Computed values

compound; space group; functional; result
ScZrP2; R-3m; PBEsol; resistivity at 300 K of a square wire 8 nm wide 34.5 μΩ cm
AuTh2N2; I4/mmm; PBEsol; resistivity at 300 K of a square wire 8 nm wide 29.2 μΩ cm
Th3RhAl5; P-62m; PBEsol; resistivity at 300 K of a square wire 8 nm wide 43.7 μΩ cm
LaMg2P2; P-3m1; PBEsol; resistivity at 300 K of a square wire 8 nm wide 36.1 μΩ cm
NaCl-type lanthanum monotelluride; -; PBEsol; resistivity at 300 K of a square wire 8 nm wide 35.7 μΩ cm
InTaSeS; P3m1, trigonal; PBEsol; resistivity at 300 K of a square wire 8 nm wide 61.8 μΩ cm
Sr2MgPt2; Immm; PBEsol; resistivity at 300 K of a square wire 8 nm wide 20.0 μΩ cm
Li4ZnAl; P3m1, trigonal; PBEsol; "resistivity at 300 K of a square wire 8 nm wide 24.1 μΩ cm; product of density and phonon-limited resistivity at 300 K 29.4 μΩ cm g/cm³"
ThSb2 (thorium diantimonide); P4/nmm, tetragonal; PBEsol; resistivity at 300 K of a square wire 8 nm wide 37.2 μΩ cm
YAl2Ge2; P-3m1, trigonal; PBEsol; resistivity at 300 K of a square wire 8 nm wide 21.4 μΩ cm
LaAc2Bi3Te2; I4/mmm, tetragonal; PBEsol; resistivity at 300 K of a square wire 8 nm wide 54.6 μΩ cm
LiPd2CuH; P4/mmm, tetragonal; PBEsol; resistivity at 300 K of a square wire 8 nm wide 23.8 μΩ cm
LaRu2Ge2; I4/mmm, tetragonal; PBEsol; resistivity at 300 K of a square wire 8 nm wide 18.8 μΩ cm
Zr2BS MAX phase; -; PBEsol; resistivity at 300 K of a square wire 8 nm wide 35.3 μΩ cm
TaWB2; Amm2, orthorhombic; PBEsol; resistivity at 300 K of a square wire 8 nm wide 19.6 μΩ cm
Pd6CdPb; Fm-3m, cubic; PBEsol; resistivity at 300 K of a square wire 8 nm wide 37.7 μΩ cm
CrB-type ThPt; -; PBEsol; resistivity at 300 K of a square wire 8 nm wide 26.5 μΩ cm
AlB2-type yttrium diboride; -; PBEsol; resistivity at 300 K of a square wire 8 nm wide 23.6 μΩ cm
SrRu2As2; I4/mmm, tetragonal; PBEsol; resistivity at 300 K of a square wire 8 nm wide 42.8 μΩ cm
Zr2AsTe2; R-3m, rhombohedral; PBEsol; resistivity at 300 K of a square wire 8 nm wide 50.5 μΩ cm
Li2PdAl; F-43m; PBEsol; resistivity at 300 K of a square wire 8 nm wide 18.6 μΩ cm
PdRhO2; R-3m, rhombohedral; PBEsol; resistivity at 300 K of a square wire 8 nm wide 13.9 μΩ cm
NaCa2N; P63/mmc, hexagonal; PBEsol; resistivity at 300 K of a square wire 8 nm wide 19.6 μΩ cm
Zr2Be3Si; P-6m2, hexagonal; PBEsol; resistivity at 300 K of a square wire 8 nm wide 24.8 μΩ cm